compound	space group	system	theory	remark	result
intact O$_2$ molecule in the interstitial space of amorphous In–Ga–Zn oxide (In/Ga/Zn = 2/1/2)	-	at a void-edge site hosting molecular O$_2$ (S = 1) at q = 0, neither O coordinated to a metal	DFT (r2SCAN)	a learned potential made the glass; not checked against measurements, and a related check on crystals missed; one site in one model; includes a lasting rearrangement of the glass	effective electron–electron correlation energy U -0.64 eV
Ti atom dissolved interstitially in amorphous Si$_4$O$_5$N$_2$	-	q = +2 e, Fermi level in mid-gap, arithmetic mean over the global-minimum sites of the cells	HSE06 on r2SCAN geometries	not checked against measurements; a learned potential made the glass; charge or spin leaves the guest in some cells; an electronic state is unsure	solution energy relative to an isolated Ti atom -3.17 eV
a-HfO$_2$ with 6.7 OH per nm², modified by swapping OH for F at 6.7 per nm²	-	recoil ejection of HfF from the surface, E$_{kick}$ = 25.7 eV away from the surface along its normal, on HfF as a whole incl. bridging ligands, single run, 4 Hf-O, 2 Hf-F and 1 F-Hf anchoring bonds, Hf 3.49 Å below the topmost atom, 1.19 nm² cell, 0 K, fragment tracked as kicked atoms with attached ligands, dissociated ones removed	r2SCAN molecular dynamics	a learned potential made the glass	rise of the departing fragment at 98.5 fs 3.52 Å; rise of the departing fragment at 118.93 fs 4.02 Å; rise of the departing fragment at 139.96 fs 4.52 Å; rise of the departing fragment at 161.51 fs 5.02 Å; rise of the departing fragment at 185.34 fs 5.55 Å; rise of the departing fragment at 208.08 fs 6.00 Å
wurtzite gallium mononitride	P6$_3$mc	fluorine–manganese defect pair ($\mathrm{F_{i}}$–$\mathrm{Mn_{Ga}}$), charge +1, spin 1, about Cs symmetry, nucleus: F with 1 Mn at 1.85 Å and 2 Ga at 2.03 Å, part of the defect, 1.85 Å from the atom with the most spin	r2SCAN on HSE06 geometries	may be spin-contaminated	N↑ − N↓ in the atom's Voronoi cell 0.002 electrons
hafnium(IV) silicate	I4$_1$/amd	strontium dopant on a hafnium site	hybrid DFT (HSE06)	-	nearest-neighbour Sr–O distance, charge state 0 2.25 Å; Sr off-site displacement, q = 0 0.21 Å; nearest-neighbour Sr–O distance, charge state -2 2.29 Å; Sr off-site displacement, q = -2 0.00 Å
inward transport of atomic phosphorus at the Mo$_3$Si (110) facet terminated by silicon	-	phosphorus coverage 1.5 nm⁻², from the most favorable site on the surface to the most favorable one at most 2.15 Å beneath it	RPBE on rescaled rev-vdW-DF2 geometries	not checked against measurements; the saddle leads to a state with a displaced host atom	overall energy barrier without zero-point correction 3.04 eV
one additional F atom incorporated in an amorphous Al$_{60}$Ti$_{40}$ matrix	-	one cell, migration-limiting saddle on the easiest endless route, neighbours Al 1.91 Å, Al 1.99 Å, Ti 2.09 Å, zero-point energy not included	DFT (r2SCAN)	not checked against measurements; for H in metallic glasses such barriers are mostly above the measured ones; a learned potential made the glass	E$_a$ for permeation from F$_2$(g) per atom -2.26 eV; activation energy for diffusion 1.58 eV
4H-carborundum	-	magnesium–arsenic defect pair ($\mathrm{Mg_{Si}}$–$\mathrm{As_{Si}}$), 4H polytype, charge 0, spin 1/2, on the quasi-cubic site of Si and the quasi-cubic site of Si, about C1 symmetry, nucleus: C with 4 Si at 1.88 to 1.90 Å, 2.87 Å from the atom with the most spin, the lower in isotropic coupling's size of 2 such	hybrid DFT (HSE06)	-	smallest-magnitude principal value of the ¹³C hyperfine tensor 9.80 MHz; intermediate-magnitude principal value of the ¹³C hyperfine tensor 9.93 MHz; largest-magnitude principal value of the ¹³C hyperfine tensor 30.1 MHz; core-polarization contribution to the ¹³C isotropic hyperfine coupling constant -7.22 MHz
Ni3Al	Pm-3m	He trapped at a vacancy of Al, He next to 12 Ni	DFT (r2SCAN)	run without spin, though r2SCAN would give the crystal moments	shortest helium-nickel distance 2.51 Å; distance from He to the nearest ideal Al lattice site (vacant) 0.00 Å
H-decorated As vacancy near the Al$_2$O$_3$ interface on the In-terminated InAs(001) surface	-	2.0 Å into the InAs from interface 1, its upper cation-terminated (001) face against Al$_2$O$_3$	hybrid DFT (HSE06)	one site in one model; shallow levels aren't counted; includes a wider rearrangement of the stack; its depth differs with its charge	charge state stable throughout the band gap of InAs 2 e
clean (110)-oriented GaSb surface	-	reaction Bi(CH3)3(g) → Bi(CH3)2* + CH3* (dissociative adsorption; Bi(CH3)2 goes to the Sb atom and CH3 to the Ga atom) at two bonded surface atoms (bare Ga and bare Sb), 1.58 nm² simulation cell	HSE06-D3(BJ)//r2SCAN+rVV10	r2SCAN+rVV10 missed its lab check on barriers; a higher saddle may lie on the way	E$_a$ from the adsorbed state 1.40 eV; TS energy vs. separated reactants 0.25 eV; reverse barrier 2.15 eV; maximum uphill energy along the reaction pathway, from any state to any later one 1.40 eV
bixbyite In2O3	Ia-3	Pb on In's site, C2-symmetric In site, charge +1, no free-carrier scattering, 1e20 defects/cm³	HSE06 (partly with r2SCAN force constants) + T-matrix and Boltzmann transport	the same calculation in r2SCAN missed its lab check on dopants that give free carriers; the defect's scattering is probably a little low	thermal conductivity (lattice part, 200 K) 19.4 W m-1 K-1; thermal conductivity (lattice part, 400 K) 8.77 W m-1 K-1; thermal conductivity (lattice part, 600 K) 5.97 W m-1 K-1
sapphire (aluminum(III) oxide)	-	lithium dopant on an aluminum site, μ$_{tot}$(q = 0) = 0 μB, μ$_{tot}$(q = -1) = 1 μB	hybrid DFT (HSE06)	-	E(0/−) - E$_{VBM}$ 1.19 eV; E$_{CBM}$ - E(0/−) 6.93 eV
aqueous [Sn(SO4)(OH)(H2O)2]⁻	-	distorted seesaw, singlet, ligand bound by 1 sulfuryl O; ligand, in any protonation state: sulfate	ωB97M-V/SMD//B3LYP-D4 with no outer waters	-	WBO(Sn–O, ligand sulfuryl) 0.43; Sn–OH Wiberg bond index 0.66; lowest Sn–OH2 Wiberg bond index 0.20; largest Sn–O(water) Wiberg bond index 0.21
dissociation of adsorbed CH$_3$CH$_2$CH$_3$ into CH$_3$CH$_2$CH$_2$* and H* on Si-terminated Mo$_5$Si$_3$(110)	-	-	optB88-vdW//rev-vdW-DF2	the same calculation in rev-vdW-DF2 missed its lab check	activation barrier relative to the adsorbed reactant 1.15 eV; apparent activation barrier, referenced to the gas-phase reactant 0.74 eV
a shorted capacitor of tetragonal (P4mm) PbTiO3 (001) between Au(001) electrodes	-	16 cation planes thick, ending in TiO2 below and PbO above, fcc Au strained to fit the film, abrupt single-domain model, polarized toward the top interface, reached by spontaneous reversal from the opposite polarity, planes counted from the interface that the polarization points away from	r2SCAN+rVV10	not checked against measurements; the electrode is strained by up to 5.7%	PDOS of cation plane 13 at the Fermi level 0.0011 per eV per cation; PDOS of cation plane 14 at the Fermi level 0.0055 per eV per cation; PDOS of cation plane 15 at the Fermi level 0.020 per eV per cation; PDOS of cation plane 16 at the Fermi level 0.14 per eV per cation